Simulation summary

BiIrO4 (P21/c) by DFT-r2SCAN → size of the Ir NMR quadrupolar coupling CQ 190 MHz, frequency of the uppermost Ir NQR line 106 MHz
Zn2Au4Ba (I4/mmm) by DFT-r2SCAN → size of the Au NMR quadrupolar coupling CQ 207 MHz, frequency of the uppermost Au NQR line 106 MHz
AuPd3Ni2 (P4/mmm) by DFT-r2SCAN → size of the Au NMR quadrupolar coupling CQ 34.4 MHz, frequency of the uppermost Au NQR line 17.2 MHz
HgAu2Rb8O (P-1) by DFT-r2SCAN → size of the Hg NMR quadrupolar coupling CQ 228 MHz, frequency of the uppermost Hg NQR line 127 MHz